Computed values

cubic Y$_{2}$O$_{3}$ (Ia-3, #206), O self-interstitial (O$_{i}$), spin-1/2 center with charge -1 and roughly C1 symmetry / DFT-HSE06 (remark: this charge is never the stable one) / net spin magnetization summed over all O sites: 1.01 electrons / net spin magnetization summed over all Y sites: -0.01 electrons
amorphous oxide of In and Ga in the atomic ratio 2:1, O atom (bonded to 2 In and 1 Ga at 1.93 to 2.13 Å), defect-free, melt-quenched sample 1 / r2SCAN with semicore states (remark: such values missed their lab check; a learned potential made the glass) / C_Q (e²qQ/h) of ¹⁷O: 5.42 MHz
Ru (P63/mmc), in biaxial tension in (10-10), equal strains in the plane, free along its normal / RPBE (remark: not checked against measurements; in r2SCAN an instability sets in before the peak) / biaxial σ$_{ideal}$ (true stress, first peak): 39.5 GPa / engineering strain at the ideal biaxial strength: 13.2 %
gas-phase dissociative ionization e⁻ + BMe3(NCMe) → BMe3⁺ + MeCN + 2 e⁻, NCMe: acetonitrile / ωB97M-V//ωB97X-D3(BJ) (remark: not checked against measurements) / E$_{th}$ (thermochemical, 0 K): 9.88 eV
Pca2_1 Hf$_{0.5}$Zr$_{0.5}$O$_{2}$:(La,Ti) with 6.25% La and 3.12% Ti on the cation sublattice and 1.56% charge-compensating V_O on the O sublattice, no applied stress, one SQS realization with cell contents Zr$_{15}$Hf$_{14}$La$_{2}$TiO$_{63}$ / r2SCAN+rVV10 / average Bader charge of La: 2.14 e / average Bader charge of Hf: 2.72 e / average Bader charge of Zr: 2.69 e / average Bader charge of Ti: 2.34 e / average Bader charge of O: -1.35 e
gas-phase dissociative ionization e⁻ + In(CH2SiMe3)Cl2 → InCl2 + CH2SiMe3⁺ (rearranged) + 2 e⁻ / r2SCAN-D4//ωB97X-D3(BJ) (remark: not checked against measurements) / E$_{th}$ (thermochemical, 0 K): 9.06 eV
SiH3N(CH3)2 adsorbed on Ni-terminated δ-Ni2Si(100) (axes b < a < c) / detailed balance with unit sticking on r2SCAN+rVV10//rev-vdW-DF2 (remark: the same calculation in rev-vdW-DF2 missed its lab check on binding energies; some starts fell apart, so it may be short-lived) / common logarithm of the desorption rate coefficient k$_{des}$ in s⁻¹ at 200 °C: -7.9 / common logarithm of the desorption rate coefficient k$_{des}$ in s⁻¹ at 300 °C: -3.2 / common logarithm of the desorption rate coefficient k$_{des}$ in s⁻¹ at 400 °C: 0.0
uncovered Mo(110) surface, reaction MoCl4* → MoCl3* + Cl* (further dissociation; following MoCl5 → MoCl4* + Cl*; the grafted Mo is bonded to four Mo of the surface), 1.12 nm² supercell / RPBE//r2SCAN+rVV10 (remark: not checked against measurements) / reaction barrier: 0.22 eV
amorphous Al2O3 with 7.2 OH per nm², bis(cyclopentadienyl)dihydridomolybdenum adsorbed on a full inhibitor layer of (dimethylamino)trimethylsilane (bound by SiMe3(NMe2) + H* → SiC3H9* + C2H7N; 2.7 per nm²), less one molecule per cell,, 1.11 nm² cell / transition-state theory on HSE06-D3(BJ)//r2SCAN+rVV10 (remark: not checked against measurements; one patch of a glass that a learned potential made; the slab has a lower form; with estimated vibrations) / Arrhenius activation energy of molecular desorption at 250 °C: 0.91 eV / log10(k$_{des}$/s⁻¹) for molecular desorption at 150 °C: 6.2 / log10(k$_{des}$/s⁻¹) for molecular desorption at 250 °C: 8.3 / log10(k$_{des}$/s⁻¹) for molecular desorption at 350 °C: 9.7
gas-phase reaction TaCl5(AsH3) → TaCl5 + AsH3 / a collision-limit estimate on CCSD(T)//PBE0-D3(BJ) (remark: not checked against measurements; at the collision or kT/h limit) / log10(k∞,max/s⁻¹) at 300 °C: 13.1
cubic Cu (Fm-3m, #225), Al-Al pair (Al on Cu's site), separated by 3.58 Å, their lattice sites by 3.57 Å, 4 host atoms adjacent to both, 108-site supercell / RPBE on rescaled r2SCAN geometries (remark: the same calculation in r2SCAN missed its lab check on indium's pairs in Cu and Ag; may not be converged with the k-mesh) / binding energy of the complex (positive if association is favoured): 0.013 eV
Si-terminated C54-TiSi$_{2}$(111) with subsurface interstitial N, axes a < b < c, the most weakly bound atom of an adsorbed layer of 4.4 N atoms/nm² (3 per cell), with the others left on the surface, most stable site up to 2.15 Å deep / RPBE on rescaled rev-vdW-DF2 geometries (remark: the same calculation in rev-vdW-DF2 missed its lab check on pure metals; the clean surface is partly reconstructed) / relative energy (on-surface nitrogen taken as zero): 1.11 eV
amorphous Al$_{2}$O$_{3}$ on the (001) surface of bixbyite In$_{2}$O$_{3}$, O atom (bonded to 1 H at 0.96 Å and 2 Al at 1.81 to 1.87 Å; bonded to the added H; 3.6 Å into the amorphous Al2O3 from the interface) at interstitial H (charge +1; 4.2 Å into the amorphous Al2O3 from the interface) in a stack / PBEsol ΔSCF on HSE06 geometries (remark: atoms' shifts narrowly missed their lab check; one small model of the interface; includes a wider rearrangement of the stack) / O 1s core-level shift relative to the same atom in the defect-free structure: 2.25 eV / ΔE$_{B}$^initial(O 1s) vs. the same atom without the defect: 1.82 eV / O 1s chemical shift due to final-state effects, relative to the same atom in the defect-free system: 0.43 eV
amorphous indium gallium zinc oxide with an atomic ratio of In:Ga:Zn = 1:3:2, Ga atom (with a share of the trapped electrons; neighbours O at 1.90, 1.91 and 1.96 Å; nearest metal Zn at 2.43 Å; 1.75 Å from the defect) at an O vacancy holding one H (charge -1; as H on metal; the missing O was bonded to 2 Ga and 1 Zn; nearest metals Zn at 1.2 Å, Ga at 1.8 Å, Ga at 2.2 Å, Zn at 3.1 Å and Zn at 3.6 Å) / HSE06 on r2SCAN geometries (remark: such values missed their lab check; a learned potential made the glass; metals trap two of the electrons, and in HSE06 such forms are almost never as stable as charge +1; includes a lasting rearrangement of the glass) / ⁷¹Ga quadrupolar coupling constant C_Q: -31.2 MHz / quadrupolar asymmetry parameter η$_{Q}$: 0.45
gaseous (tert-butylimido)tris(dimethylamido)tantalum (Ta(NtBu)(NMe2)3), C atom (bonded to 3 H and N; one of 6 alike), single molecule in vacuum / r2SCAN on r2SCAN+rVV10 geometries / Bader effective charge of carbon in the ground state: 0.40 e / Bader charge of C with the core hole (hole charge included): -0.73 e / CLS_max − CLS_min for C 1s over like atoms (initial state): 0.33 eV
hexagonal Ru1 Si1 Zr1 (P-62m, #189), crystal structure from r2SCAN / PBEsol + Boltzmann transport with a constant mean free path (remark: the same calculation in r2SCAN missed its lab check; so anisotropic that a polycrystal's value can lie far from the mean) / Hall carrier density at 295 K from the absolute value of the average Hall coefficient: 2.26 ×10²² cm⁻³ / μ$_{Hall}$/ℓ (T = 295 K, MFP ℓ in nm): 1.83 cm²/Vs